{"formula": "Co5Mo", "sg": "No. 189", "case": "iridium substitutional on cobalt (Ir_Co) (next to 9 Co and 3 Mo), 1 of 30 replaced", "xc": "DFT-PBEsol", "remark": "doubtful: two programs disagree under PBEsol", "total magnetic moment per cell [μB]": 22.64}
{"formula": "OsCs2O2F4", "sg": "No. 12", "case": "neutral fluorine interstitial (F_i), 36-atom supercell", "xc": "DFT-r2SCAN", "total magnetic moment per cell [μB]": 1}
{"formula": "CrLi2O2F", "sg": "No. 164", "case": "zinc substitutional on lithium (Zn_Li), 1 of 8 replaced", "xc": "r²SCAN+rVV10", "remark": "not the ground state", "total magnetic moment per cell [μB]": 11, "maximum spin magnetic moment on a single atom [μB]": 2.393}
{"formula": "RhCs3F6", "sg": "No. 148", "case": "neutral cesium vacancy (V_Cs) (site 1 of 2), 30-atom supercell", "xc": "DFT-r2SCAN", "total magnetic moment per cell [μB]": 1, "maximum spin magnetic moment on a single atom [μB]": 0.260}
{"formula": "GaIn2Sc3N6", "sg": "No. 164", "case": "neutral scandium vacancy (V_Sc) (site 2 of 2), 36-atom supercell", "xc": "DFT-HSE06", "remark": "doubtful", "total magnetic moment per cell [μB]": 1}
{"formula": "antiperovskite Sr3NBi", "case": "germanium substitutional on nitrogen (Ge_N), 1 of 7 replaced", "xc": "r²SCAN+D3(BJ)-ATM", "remark": "doubtful", "total magnetic moment per cell [μB]": 0.185, "maximum spin magnetic moment on a single atom [μB]": 0.065}
{"formula": "wolframite-type scandium niobate", "case": "silver substitutional on scandium (Ag_Sc), 1 of 4 replaced", "xc": "DFT (LDA)", "total magnetic moment per cell [μB]": 1.953, "maximum spin magnetic moment on a single atom [μB]": 0.691}
{"formula": "FeZn5Hg3Se9", "sg": "No. 143", "case": "widely separated impurity pair", "xc": "DFT-r2SCAN", "remark": "doubtful: the moment doesn't fit the electron count, so bands are partly filled on this k-mesh", "total magnetic moment per cell [μB]": 8.172, "maximum spin magnetic moment on a single atom [μB]": 3.512}
{"formula": "B20 cobalt monosilicide", "case": "silver substitutional on silicon (Ag_Si), 1 of 16 replaced", "xc": "r²SCAN+rVV10", "remark": "doubtful: the moment doesn't fit the electron count, so bands are partly filled on this k-mesh", "total magnetic moment per cell [μB]": 4.552, "maximum spin magnetic moment on a single atom [μB]": 0.601}
{"formula": "Al4PAsSb2", "sg": "No. 156", "case": "neutral antimony vacancy (V_Sb) (site 2 of 2), 32-atom supercell", "xc": "DFT-PBEsol", "remark": "doubtful", "total magnetic moment per cell [μB]": 0.336, "maximum spin magnetic moment on a single atom [μB]": 0.021}
{"formula": "FeCl3", "sg": "P1", "case": "Se substituting for Cl (site 3 of 6), 1 in 24", "xc": "DFT-r2SCAN", "total magnetic moment per cell [μB]": 1, "maximum spin magnetic moment on a single atom [μB]": 3.794}
{"formula": "CsC", "sg": "No. 62", "case": "phosphorus substitutional on carbon (P_C) (6-fold site), 1 of 16 replaced", "xc": "DFT-r2SCAN", "total magnetic moment per cell [μB]": 1, "maximum spin magnetic moment on a single atom [μB]": 0.255}
{"formula": "CuSO4", "case": "neutral Cu vacancy in a sheet, 24-atom cell", "xc": "WC", "total magnetic moment per cell [μB]": 1, "maximum spin magnetic moment on a single atom [μB]": 0.549}
{"formula": "Ga2Fe6B", "sg": "No. 157", "case": "neutral gallium vacancy (V_Ga), 27-atom supercell", "xc": "HISS", "remark": "doubtful", "total magnetic moment per cell [μB]": 49.37}
{"formula": "2H-tungsten telluride", "sg": "No. 194", "case": "tin substitutional on tellurium (Sn_Te), 1 of 16 replaced", "xc": "rVV10", "remark": "doubtful", "total magnetic moment per cell [μB]": 0.183, "maximum spin magnetic moment on a single atom [μB]": 0.023}
{"formula": "In7N2PAs4", "sg": "No. 44", "case": "neutral indium vacancy (V_In) (site 5 of 7), 28-atom supercell", "xc": "r²SCAN+D3(BJ)-ATM", "remark": "doubtful", "total magnetic moment per cell [μB]": 0.468, "maximum spin magnetic moment on a single atom [μB]": 0.115}
{"formula": "BaLa2O4", "sg": "Cmcm", "case": "P substituting for O (next to 2 Ba and 2 La), 6.25% P", "xc": "DFT-r2SCAN", "total magnetic moment per cell [μB]": 1, "maximum spin magnetic moment on a single atom [μB]": 0.595}
{"formula": "wolframite-type NiMoO4", "sg": "P2/c", "case": "Pb substituting for Ni, 1 in 4", "xc": "DFT (LDA)", "remark": "not the ground state", "total magnetic moment per cell [μB]": 6, "maximum spin magnetic moment on a single atom [μB]": 1.490}
{"formula": "Al3InP2As2", "sg": "No. 156", "case": "neutral arsenic vacancy (V_As) (next to 3 Al and 1 In), 72-atom supercell", "xc": "DFT (LDA)", "remark": "doubtful: the moment doesn't fit the electron count, so bands are partly filled on this k-mesh", "total magnetic moment per cell [μB]": 0.742, "maximum spin magnetic moment on a single atom [μB]": 0.160}
{"formula": "titanium orthosilicate", "sg": "No. 216", "case": "neutral silicon vacancy (V_Si), 24-atom supercell", "xc": "DFT-PBEsol", "total magnetic moment per cell [μB]": 4, "maximum spin magnetic moment on a single atom [μB]": 0.703}
{"formula": "BiBa3NaO6", "sg": "No. 167", "case": "fluorine substitutional on oxygen (F_O), 1 of 24 replaced", "xc": "DFT-r2SCAN", "total magnetic moment per cell [μB]": 1, "maximum spin magnetic moment on a single atom [μB]": 0.180}
{"formula": "wurtz-stannite HgCu2SiS4", "case": "iron substitutional on mercury (Fe_Hg), 1 of 4 replaced", "xc": "r²SCAN+rVV10", "total magnetic moment per cell [μB]": 4, "maximum spin magnetic moment on a single atom [μB]": 3.326}
{"formula": "Sn2Si5", "sg": "No. 12", "case": "bismuth substitutional on silicon (Bi_Si) (site 2 of 5), 1 of 30 replaced", "xc": "TASK", "remark": "doubtful", "total magnetic moment per cell [μB]": 0.250, "maximum spin magnetic moment on a single atom [μB]": 0.024}
{"formula": "CrMgP2O7", "sg": "No. 5", "case": "neutral oxygen vacancy (V_O) (site 3 of 4), 33-atom supercell", "xc": "DFT-PBEsol", "total magnetic moment per cell [μB]": 12, "maximum spin magnetic moment on a single atom [μB]": 3.272}